{"compound": "amorphous HfO2 with 6.7 OH per nm²", "system": "reaction O-H* + HfCpCl3 → O-Hf(C5H5)Cl2* + HCl (HfCpCl3 = trichloro(cyclopentadienyl)hafnium) at a full inhibitor layer of acetylacetone (enol) (bound by Hacac + OH* → C5H7O2* + H2O; 3.3 per nm²), 1.19 nm² cell, gas at 10 Pa", "method": "transition-state theory on optB88-vdW//r2SCAN+rVV10", "remark": "not checked against measurements; a surface atom is drawn up, over an unknown barrier; an unconfirmed saddle; one patch of a glass that a learned potential made; with estimated vibrations", "log10 of the rate constant from the adsorbed state in s⁻¹ at 250 °C": -6.6}
{"compound": "clean W(110)", "system": "reaction HfCp(OMe)3 → Hf(C5H5)(OMe)2* + OMe* (HfCp(OMe)3 = (cyclopentadienyl)trimethoxohafnium) at a full inhibitor layer of butanethiol (bound by BuSH → C4H9S* + ½ H2; 6.1 per nm²), less one molecule per cell,, A = 1.48 nm², P = 10 Pa", "method": "transition-state theory on rev-vdW-DF2//r2SCAN+rVV10", "remark": "not checked against measurements; from a constrained structure, not a true saddle; the inhibitors move aside, over an unknown barrier; the reference layer relaxed to a lower form; with estimated vibrations", "log10 of the rate constant from the adsorbed state in s⁻¹ at 250 °C": -31.2}
{"compound": "clean TiN(100)", "system": "reaction [C8H17S]* + Ru(tmm)(CO)3 → [C8H17S]Ru(tmm)(CO)2* + CO (Ru(tmm)(CO)3 = tricarbonyl(trimethylenemethane)ruthenium) at a full inhibitor layer of 1-octanethiol (bound by OctSH → C8H17S* + ½ H2; 5.6 per nm²), A = 1.78 nm², P = 10 Pa", "method": "transition-state theory on rev-vdW-DF2//r2SCAN+rVV10", "remark": "not checked against measurements; a structure isn't fully relaxed; from a constrained structure, not a true saddle; with estimated vibrations", "log10 of the rate constant from the adsorbed state in s⁻¹ at 250 °C": -103.2}
{"compound": "amorphous SiO2 with 4.1 OH per nm²", "system": "reaction O-H* + Ru(EtCp)2 → O-Ru(EtCp)* + EtCpH (Ru(EtCp)2 = bis(ethylcyclopentadienyl)ruthenium) at a full inhibitor layer of octylphosphonic acid (bound by OctPO3H2 + OH* → PC8H18O3* + H2O; 4.1 per nm²), less one molecule per cell,, 1.45 nm² cell, gas at 10 Pa", "method": "transition-state theory on rev-vdW-DF2//r2SCAN+rVV10", "remark": "not checked against measurements; from a constrained structure, not a true saddle; one patch of a glass that a learned potential made; the reference layer relaxed to a lower form; the slab has a lower form; with estimated vibrations", "log10 of the rate constant from the adsorbed state in s⁻¹ at 250 °C": -22.3}
{"compound": "bare cubic TaN(100), distorted", "system": "reaction [C5H14NSi]* + Hf(NMe2)4 → NMe2* + [C5H14NSi]Hf(NMe2)3* (Hf(NMe2)4 = tetrakis(dimethylamido)hafnium) at a full inhibitor layer of (dimethylamino)trimethylsilane (bound by SiMe3(NMe2) → SiC5H14N* + ½ H2; 1.9 per nm²), 1.54 nm² cell, gas at 10 Pa", "method": "transition-state theory on rev-vdW-DF2//r2SCAN+rVV10", "remark": "not checked against measurements; an upper limit; from a constrained structure, not a true saddle; its electronic state is in doubt; the ideal slab's distortion is peculiar to this cell; the true top may be higher; with estimated vibrations", "log10 of the rate constant from the adsorbed state in s⁻¹ at 250 °C": -19.9}
{"compound": "clean Cu(111)", "system": "reaction Ru(PhEt)(Et-chd) → Ru(PhEt)* + Et-chd* (Ru(PhEt)(Et-chd) = (1-ethyl-1,4-cyclohexadiene)(ethylbenzene)ruthenium) at a full inhibitor layer of butanethiol (bound by BuSH → C4H9S* + ½ H2; 6.1 per nm²), less one molecule per cell,, A = 1.48 nm², P = 10 Pa", "method": "transition-state theory on rev-vdW-DF2//r2SCAN+rVV10", "remark": "not checked against measurements; a surface atom is drawn up, over an unknown barrier; from a constrained structure, not a true saddle; its electronic state is in doubt; the inhibitors move aside, over an unknown barrier; with estimated vibrations", "log10 of the rate constant from the adsorbed state in s⁻¹ at 250 °C": -22.8}
{"compound": "clean Ru(0001)", "system": "reaction [C5H14NSi]* + Ru(EtCp)2 → EtCp* + [C5H14NSi]Ru(EtCp)* (Ru(EtCp)2 = bis(ethylcyclopentadienyl)ruthenium) at a full inhibitor layer of (dimethylamino)trimethylsilane (bound by SiMe3(NMe2) → SiC5H14N* + ½ H2; 1.9 per nm²), A = 1.57 nm², P = 10 Pa", "method": "transition-state theory on rev-vdW-DF2//r2SCAN+rVV10", "remark": "not checked against measurements; from a constrained structure, not a true saddle; with estimated vibrations", "log10 of the rate constant from the adsorbed state in s⁻¹ at 250 °C": -33.4}
{"compound": "a-Al2O3 with a surface OH coverage of 7.2 per nm²", "system": "reaction Mo(CO)6 → Mo(CO)5* + CO at a full inhibitor layer of octylphosphonic acid (bound by OctPO3H2 → OctPO3H2*; 4.5 per nm²), A = 1.11 nm², P = 10 Pa", "method": "transition-state theory on rev-vdW-DF2//r2SCAN+rVV10", "remark": "not checked against measurements; a structure isn't fully relaxed; from a constrained structure, not a true saddle; one patch of a glass that a learned potential made; the reference layer relaxed to a lower form; the slab has a lower form; with estimated vibrations", "log10 of the rate constant from the adsorbed state in s⁻¹ at 250 °C": -55.3}